Computed values

H-covered Si(001)-2×1, reaction SiH4(g) + H* → SiH3* + H2(g) (exchange with a surface group; the two bonds swap partners) at a surface Ge atom next to Ge, 2.36 nm² cell
functional: r2SCAN+rVV10
length of the new Si-Ge bond in the product: 2.37 Å